Computed values

Task: estimate the PET-OMAD-S (machine-learned potential) result for LiAgCu4Ga2S8 (Amm2) (-1% biaxial strain in the (010) plane).
Answer: volume 18 Å³/atom

Q: What does DFT-PBEsol give for Mo3CAs (Cmcm) (+0.5% biaxial strain in the (001) plane)?
A: The volume is 13 Å³/atom.

Task: estimate the r²SCAN+D3(BJ) result for HfZrTi2S4Se4 (C2/m, monoclinic) (at 4 GPa).
Answer: longest distance from Se to its first shell of neighbours 2.633 Å and change in volume -8.519 %

Task: estimate the r²SCAN+D3(BJ) result for Sn2Pt3S4Se6 (P3m1, trigonal).
Answer: density of states within about 0.4 eV of the Fermi level 0.153 states/eV per atom

Q: What does PET-OMat-S (machine-learned potential) give for ZrNiCuIn (F-43m)?
A: The longitudinal speed of sound in a polycrystal is 4.751 km/s, the transverse speed of sound in a polycrystal is 2.407 km/s and the elastic Debye temperature is 318.3 K.

Q: What does MACE-MPA-0+D3(BJ) (machine-learned potential) give for Al6NP3As2 (Pm, monoclinic)?
A: The shear modulus (Hill average) is 36.58 GPa, the Young's modulus (Hill average) is 97.85 GPa, the Poisson's ratio (Hill average) is 0.338, the Vickers hardness (empirical estimate) is 5.523 GPa, the longitudinal speed of sound in a polycrystal is 6.983 km/s and the transverse speed of sound in a polycrystal is 3.458 km/s.

Task: estimate the DFT-r2SCAN result for Ti3NbCN2 (Imm2, orthorhombic).
Answer: density 5.745 g/cm³, mean distance to the nearest neighbour 2.092 Å, lattice constant a 4.300 Å, lattice constant b 4.311 Å, lattice constant c 8.623 Å and mean distance from the Ti site to its first shell of neighbours 2.142 Å

Q: What does DFT-PBEsol give for MgCdCoAs2O8 (P1, triclinic) (-0.8% (001) biaxial strain) (remark: doubtful)?
A: The electron effective mass is 7.50 m_e.

Task: estimate the DFT-PBEsol result for the La-Sc-Ti-Ga compound La3ScTi5Ga6 (F222, orthorhombic).
Answer: density of states within about 0.4 eV of the Fermi level 1.115 states/eV per atom, spin polarisation near the Fermi level 4.75 % and largest spin moment on one atom 0.672 μB

Q: What does HSE06+D3(BJ) give for NbMo3S4Se4 (P-6m2, hexagonal)?
A: The density of states within about 0.4 eV of the Fermi level is 0.161 states/eV per atom.

Q: What does DFT (LDA) give for the titanium iridium boride Ti2Ir6B (Fm-3m, cubic)?
A: The computed band gap is 0.0 eV.

Task: estimate the EAM (force field) result for Fe2CoNi4 (Imm2).
Answer: volume 11 Å³/atom